Calculated properties

ML PtSe2 atop polar ML CuGaP2Se6, PtSe2 on the polar layer's Cu-free face, √3×√3 on 1×1 cells twisted by 30°, polar layer strained to fit with its dipole pointing away from the interface by HSE06-D3(BJ) on r2SCAN+rVV10 geometries (remark: not checked against measurements) → electrostatic potential difference (top vacuum minus bottom vacuum) -0.489 V